First-principles data

Q: What does PBE0 give for ScBN2 [I41/amd] (at 5 GPa) (remark: doubtful: the step to a band edge, which was taken from another method's bands, may not hold here)?
A: The theoretical band gap E_g is 1.69 eV.

Q: What does MACE-MPA-0 (machine-learned potential) give for LaPtBi [F-43m] (fixed DyPtBi cell)?
A: The longitudinal wave velocity of the polycrystalline aggregate is 3.940 km/s, the transverse wave speed c_T in a polycrystalline solid is 1.755 km/s and the θ_D from elastic constants is 200.9 K.

Q: What does PBEsol give for CoAgCu3 [I4mm] (-0.8% biaxial strain in the (001) plane)?
A: The out-of-plane strain ε_⊥ for the (001) orientation is 1.160 %.

Task: estimate the PBE+D3 result for Ga3AlP3As [Cm] (+3% (001) biaxial strain, out-of-plane dimension fixed).
Answer: harmonic mean of the directional hole effective masses 0.174 m_0, E(ε) − E(0) 20.61 meV atom⁻¹ and average in-plane stress (tensile positive) 4.851 GPa

Task: estimate the LDA result for NbMo5 [Cmmm].
Answer: near-Fermi-level density of states (DOS, window half-width ≈ 0.2 eV) 0.532 states/eV per atom

Task: estimate the PBE0@PBE result for BaCaHfZrO6 [I-4] (+1% equibiaxial strain in (100)).
Answer: theoretical min. direct gap 6.324 eV

Task: estimate the LDA result for CaCdF4 [R-3m] (+1.5% biaxial strain in the (10-10) plane).
Answer: conduction-band effective mass 0.54 m_0

Task: estimate the PET-OMAD-S (machine-learned potential) result for TaVGe2Si2 [Cm].
Answer: lowest zone-centre optic mode frequency (negative when imaginary) 146.5 cm^-1

Q: What does GFN1-xTB (tight binding) give for Ga4AlAs5 [I-4]?
A: The modulus of rigidity (Hill average) is 27.97 GPa, the polycrystalline Young's modulus (Hill) is 71.53 GPa, the VRH Poisson's ratio is 0.279, the Vickers hardness predicted by an empirical model is 4.224 GPa, the longitudinal wave velocity of the polycrystalline aggregate is 4.357 km/s and the transverse wave speed c_T in a polycrystalline solid is 2.414 km/s.

Q: What does LDA give for fersmite (CaNb2O6) (+1.5% (001) biaxial strain, out-of-plane dimension fixed) (remark: doubtful)?
A: The conduction-band effective mass is 8.49 m_0.

Task: estimate the LDA result for PbSnS2 [R-3m].
Answer: lowest zone-centre optic mode frequency (negative when imaginary) 54.96 cm^-1

Q: What does MACE-MPA-0 (machine-learned potential) give for Sr2HfSnO6 [Fm-3m] (at 6 GPa)?
A: The lowest zone-centre optic mode frequency (negative when imaginary) is -174.4 cm^-1.

Task: estimate the LDA result for MoCoGe [P-62m] (fixed TiCoGe cell).
Answer: theoretical band gap E_g 0.00 eV

Q: What does GFN1-xTB (tight binding) give for Pb4SSe3 [I4/mmm]?
A: The highest zone-center phonon frequency of the computed cell is 240.9 cm^-1 and the energy relative to the ordered P4/mmm structure is 1.274 meV atom⁻¹.

Q: What does PBEsol give for BaSrHf2O6 [Imm2] (+3.38% shear strain between [100] and [010])?
A: The conduction-band effective mass is 0.57 m_0.

Q: What does PBEsol give for ZnCdGaSc3O8 [R3m]?
A: The heat of formation is -2.62 eV per atom.

Q: What does PBE give for HfNb7C2N6 [Pmm2] (-3.6% equibiaxial strain in (100))?
A: The mean atomic volume is 10.4 A^3/atom.

Q: What does LDA give for Be2SbI [P3m1] (remark: doubtful)?
A: The elastic stiffness c44 is 12.26 GPa and the VRH Poisson's ratio is 0.249.

Q: What does PBEsol give for InGaAlSb3 [P3m1] (-2.4% biaxial strain in the (0001) plane)?
A: The mean atomic volume is 29.5 A^3/atom.

Task: estimate the PBEsol result for SiGe [Cm].
Answer: heat of formation 0.02 eV per atom

Task: estimate the PET-OMat-S (machine-learned potential) result for WSeO6 [P21].
Answer: K_0 69 GPa

Task: estimate the PBE0 result for Al3Ga5N8 [Pmm2].
Answer: theoretical min. direct gap 3.856 eV

Q: What does MACE-MPA-0 (machine-learned potential) give for antiperovskite La3InN (-3% (001) biaxial strain, out-of-plane dimension fixed) (remark: without LO-TO splitting)?
A: The top zone-centre optical mode is 234 cm^-1.

Q: What does PBEsol give for Hf4CN2 [I-4m2] (-2.4% equibiaxial strain in (100))?
A: The mean atomic volume is 12.9 A^3/atom.

Q: What does LDA give for TiNbN2 [C2/m] (-1.6% uniaxial strain along [100])?
A: The length of lattice vector a is 15.40 Å, the cell length b is 3.021 Å, the c-axis lattice parameter is 5.280 Å, the calculated density is 7.251 g/cm3, the mean nearest-neighbour distance is 2.103 Å and the shortest Ti–neighbor distance in the first coordination shell is 2.061 Å.

Task: estimate the MACE-MPA-0 (machine-learned potential) result for AgAuY2O4 [P-6m2] (remark: without LO-TO splitting).
Answer: top zone-centre optical mode 636 cm^-1

Q: What does PBEsol give for La3FeAl2O9 [P4/mmm] (-3.6% (001) biaxial strain, out-of-plane dimension fixed)?
A: The theoretical band gap E_g is 0.00 eV.

Q: What does PBEsol give for orthorhombic CrB (-1% [010] uniaxial strain)?
A: The lowest zone-centre optic mode frequency (negative when imaginary) is 289.1 cm^-1.

Q: What does SevenNet-0+D3(BJ) (machine-learned potential) give for RbAgSe [I4/mmm]?
A: The heat of formation is -0.63 eV per atom.

Q: What does PET-OMat-S+D3(BJ) (machine-learned potential) give for Zn7S4Se3 [R3m] (R3m configuration, 43% heteroatomic pairs)?
A: The energy relative to the R3m ordering with 29% unlike pairs is 0.171 meV atom⁻¹.

Task: estimate the LDA result for Zr2Al [I4/mcm] (remark: doubtful: it includes the strain energy of another functional's geometry).
Answer: heat of formation -0.31 eV per atom

Task: estimate the GFN1-xTB (tight binding) result for lonsdaleite (C) [P63/mmc].
Answer: elastic stiffness c33 1437 GPa, elastic stiffness c44 444.9 GPa, VRH Poisson's ratio 0.133, Vickers hardness predicted by an empirical model 77.52 GPa, longitudinal wave velocity of the polycrystalline aggregate 18.43 km/s and transverse wave speed c_T in a polycrystalline solid 11.98 km/s
In experiments on C (cubic, Fd-3m), the transverse speed of sound is 12.31 km/s (298 K, quasi-isotropic). In experiments on C (diamond, Fd-3m), the Poisson's ratio is 0.07 (indenter), the Knoop hardness is 7000 kgf/mm² (298 K) and the longitudinal speed of sound is 17.5 km/s.